Calculated properties

a-Si₃N₄ slab terminated by NH₂ (4.3 nm⁻²) and NH (4.3 nm⁻²), reaction Hacac → acac* + H* (by O-H scission, opening one of the surface's Si-N bonds; Hacac = acetylacetone (enol)), 1.16 nm² surface unit cell by ωB97M-V//r²SCAN+rVV10 (remark: r2SCAN+rVV10 missed its lab check on barriers; its edge-sharing tetrahedra may be unusually reactive; one patch of a glass that a learned potential made; the slab has a lower form) → activation barrier (from the adsorbed state) 0.30 eV, transition-state energy (relative to the separated reactants) -0.46 eV
amorphous SiO₂ surface with an OH density of 4.1 nm⁻², etch step (*O)3Si(OH) + HCl(g) + H2O(g) → (*O)3SiCl + H2O(g) + H2O(g) (HCl replacing OH, with H2O as the proton's relay), starting geometry around one Si atom: Si-O bonds of 1.59, 1.61, 1.64 and 1.65 Å, in a cell of 1.45 nm² by RPBE//r²SCAN+rVV10 (remark: r2SCAN+rVV10 missed its lab check on barriers; a higher saddle may lie on the way; one patch of a glass that a learned potential made; one site of one small amorphous model; the saddle covers only a later part of the step; the surface is metastable, as it has a lower form) → activation barrier (from the adsorbed state) 1.18 eV, transition-state energy (relative to the separated reactants) 0.67 eV, overall barrier (largest rise from any state to a later one, desorption included) 1.18 eV
clean strained Si(001)-(2×1), ε_∥ = +1.5%, reaction Ge2H6(g) → GeH3* + GeH3* (dissociative adsorption; the two halves go to facing atoms of two dimer rows) at whichever two nearby dimer atoms give the lowest path (bare Si and bare Si), surface cell area 2.44 nm² by RPBE//r²SCAN+rVV10 (remark: r2SCAN+rVV10 missed its lab check on barriers; a barrierless path may exist; a spin crossing wasn't calculated; the path was followed in a higher electronic state) → activation barrier (from the adsorbed state) 0.63 eV, transition-state energy (relative to the separated reactants) 0.76 eV, reverse barrier 2.15 eV, overall barrier (largest rise from any state to a later one) 0.76 eV
H-terminated Ge(001)-(2×1) under −3.0% biaxial strain, reaction H* + H* → H2(g) (recombinative desorption) at the two atoms of one dimer (Ge-H and Ge-H), surface cell area 2.41 nm² by rev-vdW-DF2//r²SCAN+rVV10 (remark: r2SCAN+rVV10 missed its lab check on barriers) → activation barrier 1.93 eV, reverse barrier (from the adsorbed products) 1.05 eV
otherwise H-covered Si(110), reaction C2H2(g) → C2H2* (addition to dangling bonds; one C atom bonds to each site) at two top atoms that surface each other across a trough (bare Ge and bare Ge), 1.25 nm² cell by r²SCAN+rVV10 (remark: this method missed its lab check on barriers; a lower path may exist) → activation barrier (from the adsorbed state) 0.08 eV, transition-state energy (relative to the separated reactants) -0.07 eV, reverse barrier 2.15 eV, overall barrier (largest rise from any state to a later one) 0.08 eV
a-Al₂O₃ surface, F surface density 7.2 nm⁻², ligand transfer F* + BCl3 → Cl* + BFCl2, which hands Cl to a top Al atom (originally bonded to 2 O and 2 F), surface unit cell of 1.11 nm² by ωB97M-V//r²SCAN+rVV10 (remark: r2SCAN+rVV10 missed its lab check on barriers; a barrierless path may exist; a lower path may exist; one patch of a glass that a learned potential made; the surface is metastable, as it has a lower form) → activation barrier (from the adsorbed state) 0.20 eV, transition-state energy (relative to the separated reactants) -0.33 eV, reverse barrier (from the adsorbed products) 0.56 eV, overall barrier (largest rise from any state to a later one, desorption included) 0.49 eV